DFT results

interstitial H at the Σ5 (310)[001] symmetric tilt grain boundary in bcc Mo, one H atom per 0.31 nm² of boundary, pulled along its normal at 0 K with the lateral lattice held, 52-site bicrystal 5.2 Å across at its narrowest with boundaries 13 Å apart | r²SCAN | mean lateral stress (at the highest normal stress, tension positive) 14.5 GPa | shear stress on the boundary plane (at the highest normal stress) 0.5 GPa